First-principles data

## monoclinic ZrO2 (P21/c), Ga on Zr's site next to Nb on Zr's site, charge -1, spin 1/2, about C1 symmetry, nucleus: Nb with 7 O at 1.99 to 2.28 Å, part of the defect and with the most spin
DD-PBE0 on HSE06 geometries results
remark: transition-metal guests' couplings missed their lab check; much of the isotropic part may be the PAW potential's error; the PAW potential put a test molecule's isotropic part far off; the orbital term is left out, and may be large
isotropic part of the ⁹³Nb hyperfine tensor: -223 MHz